orthorhombic YAlO₃ (yttrium orthoaluminate) in #74
functional: SevenNet-0 (machine-learned potential)
remark: without LO-TO splitting
top zone-centre optical mode: 735 cm^-1

D022 VAl3 in I4/mmm, +2.4% biaxial strain in the (001) plane
functional: r2SCAN
remark: without LO-TO splitting
top zone-centre optical mode: 365 cm^-1